Computed values

anatase TiO2 (I41/amd), Fe on Ti's site, charge -2, spin 2, about D2d symmetry, nucleus: Ti with 6 O at 1.87 to 2.02 Å, 3.02 Å from the atom with the most spin, mean of 4 alike
functional: r2SCAN on HSE06 geometries
remark: not checked against measurements
e²qQ/h of ⁴⁷Ti: 2.59 MHz

β-Si3N4, Ti_i, charge 0, spin 1, about Ci symmetry, nucleus: Ti with 6 N at 2.44 to 2.46 Å and 6 Si at 2.71 to 2.81 Å, part of the defect and with the most spin
functional: HSE06
remark: not checked against measurements; this charge is never the stable one
e²qQ/h of ⁴⁷Ti: 24.8 MHz
η_Q: 0.48

tetragonal SrTiO3, Al_Ti, charge 0, spin 1/2, about C1 symmetry, nucleus: Ti with 6 O at 1.82 to 2.16 Å, 2.16 Å from the atom with the most spin
functional: PBEsol on HSE06 geometries
remark: this charge is never the stable one; some of the distortion may be the host's own; the sign means little, as η is near 1
e²qQ/h of ⁴⁷Ti: 8.24 MHz

monoclinic HfO2 (P21/c, No. 14), Ti_Hf, charge -1, spin 1/2, about C1 symmetry, nucleus: Ti with 7 O at 2.03 to 2.32 Å, part of the defect and with the most spin
functional: HSE06
remark: not checked against measurements
e²qQ/h of ⁴⁷Ti: 63.7 MHz
η_Q: 0.71

4H-SiC (P63mc, No. 186), Ti_i, 4H polytype, charge +1, spin 3/2, about C3v symmetry, nucleus: Ti with 6 C at 2.12 to 2.34 Å and 6 Si at 2.22 to 2.47 Å, part of the defect and with the most spin
functional: DD-PBE0 on HSE06 geometries
remark: not checked against measurements
e²qQ/h of ⁴⁷Ti: 9.57 MHz